Calculated properties

| compound | symmetry | functional | result |
|---|---|---|---|
| LuAg2 | I4/mmm | r²SCAN | orbital-resolved DOS at E_F for Lu 5d (eV⁻¹ per Lu atom) 0.53; orbital-resolved DOS at E_F for Lu 4f (eV⁻¹ per Lu atom) 0.001; orbital-resolved DOS at E_F for Ag 4d (eV⁻¹ per Ag atom) 0.023 |
| Al₉Ag₂Sr₃ | No. 71 | r²SCAN | orbital-resolved DOS at E_F for Sr 4d (eV⁻¹ per Sr atom) 0.28; orbital-resolved DOS at E_F for Ag 4d (eV⁻¹ per Ag atom) 0.038; orbital-resolved DOS at E_F for Al 3p (eV⁻¹ per Al atom) 0.19 |
| VW2Ir3 | Pmmm | r²SCAN | orbital-resolved DOS at E_F for V 3d (eV⁻¹ per V atom) 0.99; orbital-resolved DOS at E_F for W 5d (eV⁻¹ per W atom) 0.54; orbital-resolved DOS at E_F for Ir 5d (eV⁻¹ per Ir atom) 0.34 |
| ordered Ta₀.₂₅Nb₀.₇₅W | No. 47 | r²SCAN | orbital-resolved DOS at E_F for Ta 5d (eV⁻¹ per Ta atom) 0.50; orbital-resolved DOS at E_F for Nb 4d (eV⁻¹ per Nb atom) 0.49; orbital-resolved DOS at E_F for W 5d (eV⁻¹ per W atom) 0.65 |
| Nb₂ZrSb | No. 63 | r²SCAN | orbital-resolved DOS at E_F for Zr 4d (eV⁻¹ per Zr atom) 0.72; orbital-resolved DOS at E_F for Nb 4d (eV⁻¹ per Nb atom) 0.62; orbital-resolved DOS at E_F for Sb 5s (eV⁻¹ per Sb atom) 0.013; orbital-resolved DOS at E_F for Sb 5p (eV⁻¹ per Sb atom) 0.11 |
| Ac₃SiSe₂ | No. 71 | r²SCAN+rVV10 | orbital-resolved DOS at E_F for Ac 6d (eV⁻¹ per Ac atom) 0.46; orbital-resolved DOS at E_F for Ac 5f (eV⁻¹ per Ac atom) 0.067; orbital-resolved DOS at E_F for Si 3p (eV⁻¹ per Si atom) 0.14; orbital-resolved DOS at E_F for Se 4p (eV⁻¹ per Se atom) 0.041 |
| Rh₂MnTi | No. 225 | r²SCAN | orbital-resolved DOS at E_F for Ti 3d (eV⁻¹ per Ti atom) 0.50; orbital-resolved DOS at E_F for Mn 3d (eV⁻¹ per Mn atom) 0.089; orbital-resolved DOS at E_F for Rh 4d (eV⁻¹ per Rh atom) 0.18 |
| Y3Co2Au | P4/mmm | r²SCAN | orbital-resolved DOS at E_F for Y 4d (eV⁻¹ per Y atom) 0.46; orbital-resolved DOS at E_F for Co 3d (eV⁻¹ per Co atom) 0.19; orbital-resolved DOS at E_F for Au 5d (eV⁻¹ per Au atom) 0.079 |
| Ca2FeO4 | Cmce | r²SCAN+U | orbital-resolved DOS at E_F for Ca 3d (eV⁻¹ per Ca atom) 0.006; orbital-resolved DOS at E_F for Fe 3d (eV⁻¹ per Fe atom) 0.11; orbital-resolved DOS at E_F for O 2p (eV⁻¹ per O atom) 0.078 |
| In₃PdCa₃Si₂ | No. 189 | r²SCAN | orbital-resolved DOS at E_F for Ca 3d (eV⁻¹ per Ca atom) 0.20; orbital-resolved DOS at E_F for Pd 4d (eV⁻¹ per Pd atom) 0.060; orbital-resolved DOS at E_F for In 5s (eV⁻¹ per In atom) 0.048; orbital-resolved DOS at E_F for In 5p (eV⁻¹ per In atom) 0.28; orbital-resolved DOS at E_F for Si 3p (eV⁻¹ per Si atom) 0.27 |
| fcc In | - | r²SCAN | orbital-resolved DOS at E_F for In 5s (eV⁻¹ per In atom) 0.14; orbital-resolved DOS at E_F for In 5p (eV⁻¹ per In atom) 0.28 |
| LaMn5Ge3 | Cmcm | r²SCAN | orbital-resolved DOS at E_F for La 5d (eV⁻¹ per La atom) 0.61; orbital-resolved DOS at E_F for La 4f (eV⁻¹ per La atom) 0.074; orbital-resolved DOS at E_F for Mn 3d (eV⁻¹ per Mn atom) 0.67; orbital-resolved DOS at E_F for Ge 4s (eV⁻¹ per Ge atom) 0.010; orbital-resolved DOS at E_F for Ge 4p (eV⁻¹ per Ge atom) 0.15 |